DFT results

compound & space group & system & functional & binding energy relative to the valence band maximum [eV] \\
\hline
chalcopyrite ZnSnP$_{2}$ & I-42d, #122 & XPS Zn 2p3/2 signal & HSE06 & 1018.29 \\